First-principles data

Calculations on C6H4ClNO2 [P1] with rVV10 (remark: without LO-TO splitting) yield a maximum zone-center phonon frequency (no LO-TO splitting) of 3136 cm^-1.